DFT-r2SCAN run on Au₈Zn₂Ge [Cm] finished: theoretical band gap including spin-orbit coupling = 0.00 eV
DFT-r2SCAN run on ZrNiGa2 [Cmcm] finished: average interband dielectric loss factor ε″ over the 800–2500 nm band = 26
r²SCAN+rVV10 shifted to the HSE06 gap run on anti-K2NiF4-type Sr₄Sb₂O finished: n(E ⊥ c) at 589 nm = 3.18, refractive index nc at 589 nm = 3.07
r²SCAN+rVV10 run on YGeCl₅ [C2/c] finished: volume = 28.1 Å³/atom